DFT results

NaLiMnI₂Br₂ (#5) was studied in DFT-PBEsol (remark: doubtful: the cell and its end members may not have kept one structure), where its ΔE_mix vs. I-4 NaLiMnI₄ and I-4 NaLiMnBr₄ equals -5.719 meV atom⁻¹.